Calculated properties

Within r2SCAN+rVV10, the etch step (*N)2(*NH)SiF + HCl(g) → (*N)(*NH)SiClF + *NH (HCl breaking the Si-N back bond (to *N)) on amorphous Si3N4 slab bearing 4.3 NH2 and 4.3 NH per square nanometer of surface (Si center, neighbors before reaction F (1.61 Å), N (1.70 Å), N (1.78 Å) and N (1.82 Å), scission of the 1.78 Å bond, 1.16 nm² cell) (remark: one patch of a glass that a learned potential made; one site of one small amorphous model; the saddle covers only part of the step; the surface is metastable, as it has a lower form) is found to have a transition-state ZPVE relative to that of the separated reactants of 0.13 eV.
The etch step (*Ge)2GeI2 + I(g) → (*Ge)GeI3 + *Ge• (I• breaking the Ge-Ge back bond; once the site has reacted with 1 HI) on mono-H-terminated Ge(100)-(2×1) (one H bonded to each dimer atom) (cell area 1.28 nm²) was studied in r2SCAN+rVV10 (remark: a structure isn't fully relaxed; its electronic state is in doubt; the saddle may be that of another motion; without the halogen atom's spin-orbit coupling), where its difference in zero-point vibrational energy between the transition state and the separated reactants equals 0.00 eV.
Within r2SCAN+rVV10, the reaction Si-Si + H2 → Si-H + H-Si of one molecule with one Si-Si bond in amorphous silicon nitride with excess silicon and 13 at.% incorporated H (SiN:H, simulated as Si52N56H16) (at one 2.26 Å Si–Si bond selected for a low-lying TS, attacked centre linked to 3 N and 1 Si, leaving centre to 3 N and 1 Si with its back bonds at 96°, 109° and 122° to that bond) (remark: the glass is a bond-switching model; a higher saddle may lie on the way) is found to have a ΔZPE‡ relative to the separated gas molecule and glass host of 0.12 eV.
The reaction Ge-Se + HCl → Ge-Cl + H-Se of one molecule with one Ge-Se bond in a-GeSe2 (representative scissile bond of 2.35 Å, attacked Ge center 4-fold coordinated by Se, departing Se 2-fold by Ge with a bond angle of 107°) was studied in r2SCAN+rVV10 (remark: a learned potential made the glass; the highest of 2 saddles), where its ΔZPE‡ relative to the separated gas molecule and glass host equals 0.00 eV.
The reaction Al-O + H2O → Al-OH + H-O of one molecule with one Al-O bond in a-LaAlO3 (one representative bond, r = 1.73 Å, attacked atom Al (neighbors O ×4), leaving atom O (neighbors Al ×2, La ×2, angles to the bond 84°/118°/131°)) was studied in r2SCAN+rVV10 (remark: a learned potential made the glass; other bonds change too; the attacked bond doesn't fully break), where its ΔZPE‡ relative to the separated gas molecule and glass host equals 0.08 eV and its reaction-energy zero-point correction ΔZPE (free gas and pristine glass as reference) equals 0.09 eV.
Within r2SCAN+rVV10, the reaction La-O + H2O → La-OH + H-O of one molecule with one La-O bond in a-La2Hf2O7 (one 2.42 Å bond, chosen for its low-lying saddle point, between the attacked La (bonded to 6 O) and the leaving O (bonded to 1 Hf and 2 La, at 104° and 131° to the bond)) (remark: a learned potential made the glass; other bonds change too; the attacked bond doesn't fully break; the energy may include a settling of the glass) is found to have a ΔZPE‡ relative to the separated gas molecule and glass host of 0.00 eV and a reaction-energy zero-point correction ΔZPE (free gas and pristine glass as reference) of 0.10 eV.